[r2SCAN+rVV10] a-Ta0.5Ti0.5O2.25 (remark: a learned potential made the glass): material density = 6.184 g/cm3, tensile modulus = 103 GPa, average cation coordination number = 5.67, mean bond length = 1.950 angstrom, energy of formation ΔE_f = -3.14 eV/atom
[r²SCAN] amorphous Ni24Zr76 alloy (remark: a learned potential made the glass): material density = 6.922 g/cm3, CN_avg = 12.4, mean bond length = 3.061 angstrom, energy of formation ΔE_f = -0.105 eV/atom
[r2SCAN+rVV10] a-B–N–H (55 at.% B, 35 at.% N and 10 at.% H, ρ = 2.595 g/cm³) (remark: a learned potential made the glass): tensile modulus = 366 GPa, CN_avg = 3.93, mean bond length = 1.592 angstrom, energy of formation ΔE_f = -0.587 eV/atom, pressure (p) = 5.0 GPa
[r²SCAN] amorphous Fe81B12Si7 (remark: a learned potential made the glass): material density = 7.220 g/cm3, CN_avg = 12.3, mean bond length = 2.511 angstrom, energy of formation ΔE_f = 0.0138 eV/atom
[r2SCAN+rVV10] amorphous As30Ge20Sn15Te35 (remark: a learned potential made the glass): material density = 5.526 g/cm3, tensile modulus = 29.5 GPa, CN_avg = 3.00, mean bond length = 2.685 angstrom, energy of formation ΔE_f = 0.0175 eV/atom
[r²SCAN] a-Ge25Se38Te37 (remark: a learned potential made the glass): static relative permittivity ε_r = 14.2
[r2SCAN+rVV10] amorphous Si48B27Mg25 oxynitride with 10% N (remark: a learned potential made the glass): mean bond length = 1.708 angstrom, energy of formation ΔE_f = -2.65 eV/atom
[r2SCAN with HSE06's shift] a-Zr0.5Ti0.29Bi0.21O1.895 (remark: a learned potential made the glass): theoretical optical band gap (Tauc) = 3.96 eV, index of refraction at 633 nm = 2.321